DFT results

r2SCAN on HSE06 geometries run on wurtzite ZnO (P63mc), In on Zn's site next to a vacancy of Zn, charge 0, spin 1/2, about C1 symmetry, nucleus: Zn with 4 O at 1.94 to 2.00 Å, 2.0 Å from the atom with the most spin finished: ⁶⁷Zn quadrupolar coupling constant CQ = 13.1 MHz, net unpaired spin inside the atomic Voronoi polyhedron = 0.011 electrons
PBEsol on HSE06 geometries run on InGaZnO4 (P2/m), S on O's site, Ga and Zn ordered in rows, charge +1, spin 1/2, on the O site with 2 Ga and 2 Zn at a mean 2.03 Å, about Cs symmetry, nucleus: Zn with 4 O at 1.91 to 2.02 Å and 1 S at 2.46 Å, 2.46 Å from the atom with the most spin (remark: this charge is never the stable one) finished: ⁶⁷Zn quadrupolar coupling constant CQ = -6.52 MHz, net unpaired spin inside the atomic Voronoi polyhedron = 0.057 electrons